Computed values

HSE gives the (100) surface of Tb3Cu3Sb4 (I-43d) (ending in half a plane of Tb2Cu2 over 2 Sb, from the bulk band edges) (remark: 4f levels left out) an ionization energy of 4.08 eV.

r²SCAN gives the (10-11) surface of Ca3 Co1 Ir1 O6 (R-3c, no. 167) (outermost layer O, subsurface CaCo, from the bulk band edges) an ionization energy of 3.74 eV.

r2SCAN+U predicts that the (001) surface of Ni3Mo2O8(SeO3) (P-1) (ending in O over 2 O, from the bulk band edges) has an ionization energy of 7.24 eV.

HSE gives the (01-13) surface of Ge2 Sb2 Se5 (P-3m1, no. 164) (outermost layer GeSbSe2, subsurface Se, from the bulk band edges) an ionization energy of 4.47 eV.

HSE gives the (0001) surface of H7 Li1 Mg2 Ru1 (P6_3/mmc, no. 194) (outermost layer 3 H, subsurface Mg, from the bulk band edges) an ionization energy of 6.27 eV.

r²SCAN predicts that the (10-17) surface of calcite-type scandium borate (outermost layer a half layer of ScO2, subsurface BO, from the bulk band edges) has an ionization energy of 7.41 eV.

HSE gives the (01-18) surface of Cd1 In1 P1 Se1 (R3m, no. 160) (outermost layer Cd1 In1 P1 Se1, subsurface Cd1 In1 P1 Se1, from the bulk band edges) an ionization energy of 5.85 eV.

HSE predicts that the (010) surface of SrGeO3 (P-1) (ending in 3 O over 2 Sr, from the bulk band edges) has an ionization energy of 6.94 eV.

HSE gives the (110) surface of potassium tetrabromopalladate(II) (K2PdBr4) (P4/mmm, no. 123) (outermost layer a half layer of K, subsurface Br, from the bulk band edges) an ionization energy of 5.61 eV.

HSE predicts that the (10-1) surface of ordered Ga0.75Al0.25N (Cm, no. 8) (outermost layer Ga2N2, subsurface GaAlN2, from the bulk band edges) has an ionization energy of 6.42 eV.

HSE gives the (10-14) surface of HgCdS2 (R3m) (ending in half a plane of HgCd over 2 S, from the bulk band edges) an ionization energy of 5.99 eV.

r²SCAN predicts that the (100) surface of Ba1 Nd2 O5 Pt1 (P4/mbm, no. 127) (outermost layer Nd, subsurface 2 O, from the bulk band edges) (remark: 4f levels left out) has an ionization energy of 3.39 eV.

r²SCAN gives the (001) surface of strontium bismuth tantalate (SrBi2Ta2O9) (I4/mmm, no. 139) (outermost layer 2 O, subsurface Ta, from the bulk band edges) an ionization energy of 6.80 eV.

r²SCAN gives the (001) surface of stannite-type CuZn2InSe4 (outermost layer a half layer of Zn, subsurface 2 Se, from the bulk band edges) an ionization energy of 4.96 eV.

r2SCAN+rVV10 predicts that the (010) surface of C16H14CaN2O4 (C2/c) (ending in 2 O over 2 H and 2 H, from the bulk band edges) has an ionization energy of 6.54 eV.

HSE predicts that the (001) surface of O6 Pb1 Ti2 (C2/m, no. 12) (outermost layer O, subsurface Ti, from the bulk band edges) has an ionization energy of 8.14 eV.

HSE predicts that the (001) surface of Ca1 Mn1 Sn1 (P4/nmm, no. 129) (outermost layer Ca, subsurface Sn, from the bulk band edges) has an ionization energy of 2.74 eV.

r2SCAN+U gives the (100) surface of FeTi2O5 (Cmcm) (ending in FeTi2O5 over FeTi2O5, from the bulk band edges) an ionization energy of 5.29 eV.

HSE predicts that the (001) surface of Er2 S4 Sr1 (Pnma, no. 62) (outermost layer S, subsurface S and Sr, from the bulk band edges) (remark: 4f levels left out) has an ionization energy of 6.37 eV.

HSE gives the (11-1) surface of CrPSe3S (C2/m) (ending in Se over Se, P and Cr, from the bulk band edges) an ionization energy of 6.25 eV.

HSE predicts that the (110) surface of β-copper pyrophosphate (outermost layer O, subsurface O and Cu, from the bulk band edges) has an ionization energy of 8.01 eV.

r2SCAN+rVV10 predicts that the (111) surface of ordered Ba0.75Sr0.25S (P4/mmm, no. 123) (outermost layer a half layer of BaS, subsurface BaS and SrS, from the bulk band edges) has an ionization energy of 4.61 eV.

HSE gives the (112) surface of Ag2 Mg1 S4 Sn1 (I-4, no. 82) (outermost layer a half layer of S, subsurface Ag2MgSn, from the bulk band edges) an ionization energy of 7.59 eV.

HSE gives the (10-11) surface of Sr4IrO6 (R-3c) (ending in O over 2 Sr, from the bulk band edges) an ionization energy of 2.88 eV.